DFT results

Formula & Space group & Case & Theory & Remark & Net moment [μB/atom] \\
\hline
orthorhombic VPSe & Immm & - & hybrid DFT (HSE06) & - & 0.30 \\
orthorhombic Sc$_{2}$MnTeO$_{8}$ & Cmmm & magnetic moments reversed on every other (110) plane & hybrid DFT (HSE06) & - & 0.00 \\
hexagonal NiCo$_{6}$Ge (nickel cobalt germanide) & P$\bar{6}$m2 & - & DFT (PBEsol) & - & 1.16 \\
Y2Fe8SiGe & Immm & - & DFT (r2SCAN) & - & 1.46 \\
orthorhombic intermetallic Pd$_{5}$RhCo$_{10}$ & C222 & - & optPBE-vdW & doubtful & 1.24 \\
tetragonal CaMnO$_{2}$ (calcium manganese oxide) & P4/mmm & udud magnetic order & WC & - & 0.00 \\
MgCrRh4Ga2 & P4/mmm & - & DFT (PBEsol) & - & 0.00 \\
cubic intermetallic CeSn & Pm$\bar{3}$m & - & HSE03 & - & 0.62 \\
HfZr3Co4Pd4In4 & P-43m & on the lattice of HfZr3Co4Ni4In4 & DFT (r2SCAN) & - & 0.44 \\
rhombohedral LiLa$_{2}$FeO$_{6}$ (lithium lanthanum iron oxide) & R$\bar{3}$ & +1.5% axial strain in the [0001] direction & DFT (r2SCAN) & not the ground state & 0.30 \\
Mn4N3 & I4/mmm & - & DFT (PBEsol) & - & 1.23 \\
orthorhombic intermetallic FeTl$_{5}$Cd & Ama2 & - & DFT (r2SCAN) & - & 0.40 \\